First-principles data

Within r2SCAN, an Na atom inserted into amorphous Hf41Si11N48 (seeded in the largest open-volume sites and relaxed, site-averaged) (remark: a learned potential made the glass) is found to have a Bader charge of Na at the saddle point of the lowest-barrier hop of 0.81 e, an atoms-in-molecules (AIM) volume of Na at the saddle of the easiest diffusion jump of 8.1 Å^3, a magnetic moment of Na at the saddle point of the jump with the lowest migration barrier of 0 Bohr magnetons and a Na nearest-neighbor distance in the transition state of the easiest hop of 2.35 Å.

Within r2SCAN, the complex formed by Na at the Cu position and Mg at the Cu position (Na_Cu–Mg_Cu) in cuprous oxide (Cu2O) (Pn-3m) (charge +1, atom: Na with 4 O at 2.23 to 2.32 Å and 5 Cu at 2.57 to 2.85 Å, part of the defect) is found to have a ground-state q_Bader(Na) of 0.84 e.

Within r2SCAN, interstitial Na in Ta2N (P-31m) is found to have a net Bader charge of sodium of 0.65 e, a μ(Na) of 0 Bohr magnetons, a defect relaxation volume of 12.6 Å^3, a d_min(Na-Ta) of 2.31 Å and a d_min(Na-N) of 2.38 Å.

Na migration by the vacancy mechanism in NbB2 (P6/mmm) (on Nb's site, paired with a vacancy of Nb) was studied in r2SCAN, where its Bader charge on Na in the most stable configuration equals 0.79 e, its μ(Na) in the lowest-energy state equals 0 Bohr magnetons, its relaxation volume in the lowest-energy state equals -4.1 Å^3, its nearest sodium-boron separation in the lowest-energy state equals 2.44 Å and its nearest sodium-niobium separation in the lowest-energy state equals 3.10 Å.